First-principles data

Cu2Ga2TeS3 in C2 | Boltzmann equation in r2SCAN | fraction of the phonon thermal conductivity carried by interband tunneling at room temperature (r2SCAN BTE): 1.47 % | r2SCAN Boltzmann-transport lattice thermal conductivity anisotropy (highest/lowest direction) at room temperature: 1.24 | lowest directional κ_L at room temperature (r2SCAN, phonon BTE): 6.90 W/(m K) | mode-averaged phonon linewidth normalized by frequency at room temperature with the r2SCAN meta-GGA: 2.6 % | r2SCAN BTE lattice thermal conductivity at room temperature, averaged over x, y and z: 7.91 W/(m K)
orthorhombic NiLaSi₂ in Cmcm | anisotropic Eliashberg theory in r2SCAN | anisotropic Migdal–Eliashberg critical temperature T_c (r²SCAN, SOC-corrected where applicable): 0.5 K
tetragonal GaRu₃Ge₂ in P4/mmm | r2SCAN | resistivity ρ at 300 K: 7.2 μΩ·cm
LiAlS2 in Pna21 | r2SCAN | net magnetization: 0.00 μB per atom
NaInSnSe4 in I-4 | HSE06 | calculated direct band gap: 2.53 eV | mass per unit volume: 4.17 g/cc | decomposition energy (negative if stable): 1 meV atom⁻¹
trigonal PdSrTeO₆ in P312 | r2SCAN+rVV10 | mass per unit volume: 5.55 g/cc | decomposition energy (negative if stable): -61 meV atom⁻¹ | cohesion energy: 4.45 eV per atom
rhombohedral IrSc₆O₁₂ in R3̄, temperature: 300 | HSE06 | relative weight of the four-phonon channel in the scattering of phonons that carry heat, from HSE06-based Boltzmann transport at room temperature: 14.5 % | Λ at κ_cum/κ_L = 0.5 (HSE06 phonon BTE, 300 K): 50.4 nm
hexagonal CuSm₃SiS₇ in P6₃ | the Bethe-Salpeter equation for an X-ray absorption spectrum (on r2SCAN's bands) (remark: at one of S's 3 sites) | X-ray absorption cross section at the first maximum of the sulfur K edge from the Bethe–Salpeter equation: 0.23 Mb
monoclinic Ga₂Ag₂TeSe₃ in C2 | Boltzmann equation in r2SCAN+rVV10 | relative coherence contribution to the lattice thermal conductivity at room temperature (dispersion-corrected r2SCAN): 18.86 % | r2SCAN Boltzmann-transport lattice thermal conductivity anisotropy (highest/lowest direction) at room temperature: 1.17 | lowest directional κ_L at room temperature (r2SCAN, phonon BTE): 0.61 W/(m K) | mean fractional phonon linewidth ⟨Γ/ω⟩ at room temperature from vdW-corrected r²SCAN: 5.4 % | r2SCAN BTE lattice thermal conductivity at room temperature, averaged over x, y and z: 0.64 W/(m K)
hexagonal SrAs in P6̄2m | r2SCAN+rVV10 | ΔE_f: -1.29 eV per atom
Pb3SnTe4 in P4/mmm | r2SCAN+rVV10 | mass per unit volume: 7.69 g/cc | decomposition energy (negative if stable): 4 meV atom⁻¹ | cohesion energy: 3.26 eV per atom
orthorhombic BeMgTe₂ in Pna2₁ | an optimally tuned hybrid (PBE-based) | optimally tuned α_SR: 39.2 % | second central moment of the Wannier function used in the tuning procedure: 2.95 Å²